Computed values

Compound & Symmetry & System & Theory & Remark & Result \\
\hline
the gas-phase ion-pair formation e⁻ + MoCl2(CO) → MoCl(CO)⁺ + Cl⁻ + e⁻ & - & - & PBE0-D3(BJ)//ωB97X-D3(BJ) & not checked against measurements; a ground state's spin is unsure & thermochemical threshold energy at 0 K 8.09 eV \\
WSi₂ (tungsten silicide) & I4/mmm & freestanding 1.65-nm-diameter nanowire oriented along the [110] direction, 72 atoms/cell, cell formula W₂₄Si₄₈, 300 K, I ∥ wire axis & PBEsol on rescaled r2SCAN geometries & not checked against measurements; functionals differ widely on its moments; its moments gain little, and may vanish with more k-points; the k-mesh may miscount a channel & ballistic conductance (Fermi level shifted by -0.2 eV) 7.53 G₀; ballistic conductance (Fermi level shifted by -0.1 eV) 5.06 G₀; ballistic conductance (Fermi level shifted by +0.1 eV) 5.66 G₀; ballistic conductance (Fermi level shifted by +0.2 eV) 6.56 G₀ \\
borophosphosilicate glass with three B and two P to 14 Si (modelled as Si28B6P4O75) & - & reaction Si-O + H2O → Si-OH + H-O of one molecule with one Si-O bond, at one 1.62 Å bond picked for a low transition state, with the attacked Si bonded to 4 O, and the leaving O to 2 Si at an angle of 144° to the bond & r2SCAN+rVV10 & not checked against measurements; the glass is a bond-switching model & energy of the molecule beside the bond before it reacts (relative to the free gas and the empty glass) -0.48 eV \\
(101)-oriented α-cristobalite SiO₂ with 4.9 single surface silanol groups per square nanometer & - & etch step (*O)3Si(NH2) + H2O(g) → (*O)3Si(OH) + NH3(g) (H2O replacing NH2), A_cell = 1.63 nm² & HSE06-D3(BJ)//r2SCAN+rVV10 with a ωB97M-V cluster correction & r2SCAN+rVV10 missed its lab check on barriers & activation barrier (from the adsorbed state) 1.56 eV; transition-state energy (relative to the separated reactants) 0.87 eV; reverse barrier (from the adsorbed products) 1.43 eV \\
third transition state in the aqueous cleavage of the Si-N bond of Si(NH2)2F-NH2 (a cluster model of silicon nitride) by HF with H3O⁺ & - & 3 further explicit waters, etchant at 1 mol/L, its parts already together, associative path; at this point: 3 H transfers & B3LYP-D4/C-PCM & - & Si-N distance (bond to the leaving group) 1.827 Å; magnitude of the imaginary frequency 518 cm-1 \\
the C54 TiSi2(001) / about 10 Å of melt-quenched TiN / C54 TiSi2(001) junction & - & the lowest in energy of 3 small samples, listed from the bottom up, close-packed rows parallel, with a the shortest axis and c the longest & r²SCAN & this method missed its lab check; a learned potential made the glass; the parted faces rebuild & relaxed work of separation (at the weakest rigid cut) 2.16 J/m² \\
pristine W(110) & - & bis(ethylcyclopentadienyl)ruthenium adsorbed on a full inhibitor layer of acetylacetone (enol) (bound by Hacac → C5H7O2* + ½ H2; 2.7 per nm²), in-plane cell area 1.48 nm² & r2SCAN+rVV10 & not checked against measurements & molecular adsorption energy (negative if bound) -0.79 eV \\
Ru on Zr's site in amorphous Ru50Zr50 & - & mean over sites & r²SCAN & a learned potential made the glass & Bader charge of Ru -0.59 e; Bader volume of Ru 19.4 Å³; magnetic moment of Ru 0.0 μB; distance from Ru to its nearest atom 2.56 Å \\
CHOH on Ni-terminated δ-Ni₂Si(100), indexed with b < a < c & - & - & rev-vdW-DF2 & - & shortest bond from adsorbate C to surface Si 1.93 Å; shortest bond from adsorbate C to surface Ni 2.01 Å; C-H bond length within the adsorbate 1.10 Å; C-O bond length within the adsorbate 1.36 Å; O-H bond length within the adsorbate 0.99 Å \\
gas-phase oxidative addition Rh(C2H4)Cp + HI → RhH(C2H4)CpI & - & - & ωB97X-D3(BJ) & - & Hirshfeld charge on the Rh in the first reactant 0.31 e; I-H distance (reacting bond in the second reactant) 1.61 Å; I-H Mayer bond order (reacting bond in the second reactant) 0.99; Hirshfeld charge on the I in the second reactant -0.06 e \\
pristine Co(0001) & - & reaction MoCp2H2 → C10H11Mo* + H* (by C-H scission; MoCp2H2 = bis(cyclopentadienyl)dihydridomolybdenum), surface cell area 0.84 nm², p = 10 Pa & transition-state theory on r2SCAN+rVV10 & this method missed its lab check on sticking probabilities; a higher saddle may lie on the way; assumes that the H is carried off; crowded by its periodic images; the adsorbed molecule has a nearly broken bond; with estimated vibrations & log10 of the net rate per site in s⁻¹, ignoring competing reactions (150 °C) 4.2; log10 of the net rate per site in s⁻¹, ignoring competing reactions (250 °C) 4.2; log10 of the net rate per site in s⁻¹, ignoring competing reactions (350 °C) 4.1; log10 of the net rate per site in s⁻¹, ignoring competing reactions (450 °C) 4.1 \\
pair of neutral Cl and Ru atoms in vacuum & - & lowest potential curve found, separated-atom asymptote set to zero & scalar-relativistic CCSD(T) & not checked against measurements & interaction energy (0.8 Å apart) 291.6 eV; interaction energy (0.9 Å apart) 175.3 eV; interaction energy (1 Å apart) 106.6 eV; interaction energy (1.1 Å apart) 65.53 eV; interaction energy (1.2 Å apart) 40.70 eV; interaction energy (1.3 Å apart) 25.01 eV \\
Ni3Al & Pm-3m & F migration by the interstitial mechanism, under 1 bar each of HF and H2, as if the solution stayed dilute and no compound formed & RPBE + harmonic transition-state theory on rescaled r2SCAN geometries and vibrations & not checked against measurements; run without spin, though r2SCAN would give the crystal moments & log10 of the permeability in atoms/(m s) (100 °C) -37.3; log10 of the permeability in atoms/(m s) (400 °C) -12.8; log10 of the permeability in atoms/(m s) (800 °C) -1.3 \\
a Si dangling bond (backed by two Si and one O) near the interface of HfSiO4 on Si(001) & - & 0.6 Å into the Si from interface 2, the lower (001) face of Si against HfSiO4 & HSE06 & one site in one model; one charge is only metastable; a nearby site is lower; a lower state of another sort isn't counted; this method failed its lab check & vertical level above valence band of Si (charge -1 to 0) 0.58 eV; relaxation energy after the vertical transition (charge -1 to 0) 0.57 eV; mass-weighted displacement ΔQ between the charge states (0/-1) 3.8 amu^½ Å \\
adsorbed C₂H₂ on Ni/Si-terminated NiSi(111) & - & - & optB88-vdW//rev-vdW-DF2 & the same calculation in rev-vdW-DF2 missed its lab check on binding energies & harmonic free energy of adsorption at 10 Pa (200 °C) -1.41 eV; harmonic free energy of adsorption at 10 Pa (300 °C) -1.15 eV; harmonic free energy of adsorption at 10 Pa (400 °C) -0.89 eV \\
gas-phase dissociation SnMe3(NH2)⁺ → SnMe3⁺ + NH2 & - & - & ωB97M-V//ωB97X-D3(BJ) & not checked against measurements & dissociation energy at 0 K 1.44 eV \\
t-Hf₀.₅Zr₀.₅O₂:Ga (P42/nmc) with 6.25% Ga on the cation sublattice and 1.56% charge-compensating V_O on the O sublattice & - & 0% biaxial strain relative to the polar phase's (111) plane, lowest-energy orientation for this phase, one Hf₁₅Zr₁₅Ga₂O₆₃ SQS cell & r2SCAN+rVV10 & this method missed its lab check; the tetragonal cell is distorted, and is tetragonal only on average; linear only in small fields & mean static permittivity (at fixed strain) 49.3; static permittivity normal to the film (at fixed strain, with its fourfold axis at about 55° to the film's normal) 50.0; lowest principal static permittivity (at fixed strain) 19.1; middle principal static permittivity (at fixed strain) 62.0; highest principal static permittivity (at fixed strain) 66.9 \\
Hf₀.₅Zr₀.₅O₂ (polar orthorhombic, Pca2_1) co-doped with La on 6.25% and Ti on 3.12% of cation sites, with charge-compensating vacancies on 1.56% of the O sublattice & - & mechanically free, single SQS configuration Zr₁₅Hf₁₄La₂TiO₆₃, uniform polarization flip, spacer layers turn polar and polar layers turn into spacers & r2SCAN+rVV10 & not checked against measurements & switching barrier 37.8 meV per formula unit; energy of the reversed state relative to the start, with the dopants left in place 2.2 meV per formula unit; spontaneous polarization (half the charge switched along c) 48.2 μC/cm² \\
a free-standing (-111) film of 6 cation layers cut from monoclinic (P21/c) ZrO2 & - & bare, doped with 1 Al for Zr and 1 interstitial H per 44 Å² cell, dopants in the outermost cation layer & r2SCAN+rVV10 & not checked against measurements & solution energy (taking up corundum and H2O and giving off monoclinic ZrO2) -0.121 eV per Al; change on doping in the vacuum-level step (face near the dopants minus far face) -0.21 eV \\
amorphous Ga-Zn oxide (Ga:Zn = 1:1) & - & O atom (bonded to 2 Ga and 2 Zn; 2.87 Å from the defect) at an O vacancy (charge +2; the missing O was bonded to 1 Ga and 3 Zn; nearest metals Zn at 2.0 Å, Zn at 2.3 Å, Zn at 2.5 Å, Ga at 3.2 Å and Ga at 3.2 Å) & r²SCAN & not checked against measurements; a learned potential made the glass; includes a lasting rearrangement of the glass; without the cell's charged background, about 0.2 eV higher per unit of positive charge; with the core hole its sign may differ & initial-state O 1s binding-energy shift (relative to its element's mean in the defect-free film) 0.47 eV; initial-state O 1s binding-energy shift (relative to the same atom without the defect) 0.33 eV \\
β-Si₃N₄(0001) surface with 6.0 NH₂/nm² and 6.0 NH/nm² & - & reaction N-H* + SiMe3(NHSiMe3) → N-SiMe2(NHSiMe3)* + CH4 (first ligand exchange), A_cell = 1.50 nm² & r2SCAN+rVV10 & - & zero-point correction to the activation barrier (from the adsorbed state) -0.07 eV; zero-point correction to the transition-state energy (relative to the separated reactants) -0.04 eV; zero-point correction to the adsorption energy before reaction 0.03 eV; zero-point correction to the reaction energy (from the separated reactants to the separated products) -0.02 eV \\
cassiterite (tin(IV) oxide) & - & N dopant on an O site (N_O), charge +1, spin 1, about Cs symmetry, nucleus: Sn with 6 O at 2.05 to 2.11 Å, 4.96 Å from the atom with the most spin, mean of 2 alike & r2SCAN on HSE06 geometries & this charge is never the stable one; the isotropic part lacks core polarization & isotropic ¹¹⁹Sn hyperfine coupling a 18.4 MHz; axial ¹¹⁹Sn hyperfine coupling b (A∥ = a + 2b) -0.83 MHz \\
SiH₃CH₂CHCH₂* on Si-terminated CoSi₂(111) & - & - & optB88-vdW//rev-vdW-DF2 & the same calculation in rev-vdW-DF2 missed its lab check & adsorption energy (negative if bound) -0.60 eV; formation energy (against CH4(g), SiH4(g) and H2(g)) 2.41 eV \\
the reaction Ru(CH3C(O)CC(CH3)O)(acac)(CO)2* → Ru(acac)(CO)2* + CH3C(O)CC(CH3)O* on Ru/Si-terminated CsCl-type RuSi(110) & - & acac: acetylacetonate & harmonic transition-state theory on rev-vdW-DF2 & this method missed its lab check on barriers & log10 of the forward rate constant in s⁻¹ (200 °C) 11.6; log10 of the forward rate constant in s⁻¹ (300 °C) 11.7; log10 of the forward rate constant in s⁻¹ (400 °C) 11.9; log10 of the backward rate constant in s⁻¹ (300 °C, per site at unit coverages) 3.7 \\